According to DFT (r2SCAN), Hf1 O5 W1 (Pm, #6) has a CBM effective mass of 0.74 m0.
At the GLLB-SC level, Pd1 Pt1 S2 Se2 (Pc, #7) shows a CBM effective mass of 0.47 m0.
At the DFT (LDA) level, N2 O1 Si1 Zr1 (Cc, #9) shows a CBM effective mass of 2.29 m0.
At the DFT (PBEsol) level, Ga1 O3 Sc1 (R32, #155) shows a CBM effective mass of 0.44 m0.
According to DFT (PBEsol), Hf1 O6 Pb1 Sr1 Ti1 (I-4, #82) has a CBM effective mass of 0.80 m0.
According to r2SCAN+D3(BJ), an isolated sheet of cadmium chloride (P-4m2, #115) (N = 3 layers) has a CBM effective mass of 0.43 m0.
According to DFT (r2SCAN), Ag1 H4 Na1 Pd1 (I-4m2, #119) has a CBM effective mass of 0.32 m0.
According to DFT (r2SCAN), GdInN2 (R-3m) has a CBM effective mass of 0.16 m0.